transition-state theory on rev-vdW-DF2//r2SCAN+rVV10 gives bis(acetylacetonato)dicarbonylruthenium adsorbed on a full inhibitor layer of butanethiol (bound by BuSH → C4H9S* + ½ H2; 6.1 per nm²), less one molecule per cell, on clean Cu(111) surface (supercell area of 1.48 nm²) (remark: not checked against measurements; with estimated vibrations) a Arrhenius activation energy of molecular desorption (250 °C) of 0.68 eV, a log10 of the rate constant of molecular desorption in s⁻¹ (150 °C) of 10.6 and a log10 of the rate constant of molecular desorption in s⁻¹ (250 °C) of 12.2.

transition-state theory on rev-vdW-DF2//r2SCAN+rVV10 predicts that the reaction O-H* + SiH2I2 → O-SiHI2* + H2 at a full inhibitor layer of (dimethylamino)trimethylsilane (bound by SiMe3(NMe2) + H* → SiC3H9* + C2H7N; 2.8 per nm²), less one molecule per cell, on amorphous SiO2 with 4.1 OH per nm² (1.45 nm² cell, gas at 10 Pa) (remark: not checked against measurements; a higher saddle may lie on the way; an unconfirmed saddle; one patch of a glass that a learned potential made; the slab has a lower form; with estimated vibrations) has a log10 of the rate constant of the reaction from the adsorbed state in s⁻¹ (400 °C) of -1.3.

r2SCAN+rVV10 gives triisobutylaluminium adsorbed on a full inhibitor layer of (dimethylamino)trimethylsilane (bound by SiMe3(NMe2) → SiC5H14N* + ½ H2; 2.0 per nm²) on clean W(110) surface (supercell area of 1.48 nm²) a shortest distance from the molecule's Al to an inhibitor's C of 2.63 Å, a height of the precursor's Al above the undisturbed layer's top heavy atom of 1.9 Å and a net Bader charge of the adsorbed molecule of -0.01 e.

r2SCAN+rVV10 predicts that the reaction MoO2Cl2 → MoO2Cl* + Cl* on aminated m-HfO2(001) with 3.8 bridging NH2/nm² and 3.8 bridging OH/nm² (supercell area of 1.06 nm²) (remark: not checked against measurements; the slab has a lower form) has a reaction energy (from the separated reactants to the adsorbed products) of -1.41 eV.

r2SCAN+rVV10 predicts that tricarbonyl(trimethylenemethane)ruthenium adsorbed on a full inhibitor layer of benzoic acid (bound by PhCOOH → C7H5O2* + ½ H2; 1.9 per nm²) on clean Ru(0001) surface (supercell area of 1.57 nm²) (remark: not checked against measurements) has a molecular adsorption energy (negative if bound) of -0.66 eV.

transition-state theory on rev-vdW-DF2//r2SCAN+rVV10 gives Mo(CO)6 adsorbed on a full inhibitor layer of pyridine (bound by pyridine → C5H4N* + ½ H2; 4.5 per nm²), less one molecule per cell, on bare (100) face of TiN (at a gas pressure of 10 Pa, in a 1.78 nm² simulation cell) (remark: not checked against measurements; its electronic state is in doubt; with estimated vibrations) a log10 of the equilibrium fractional coverage by the intact molecule, ignoring reactions (250 °C) of -9.2.

optB88-vdW//r2SCAN+rVV10 predicts that tetrakis(dimethylamido)hafnium adsorbed on a full inhibitor layer of aniline (bound by aniline → C6H6N* + ½ H2; 3.9 per nm²) on 0.50 ML O/Mo(110) in the (2×1) phase (3-fold hollow sites) (supercell area of 1.82 nm²) (remark: not checked against measurements) has a molecular adsorption energy (negative if bound) of -0.98 eV.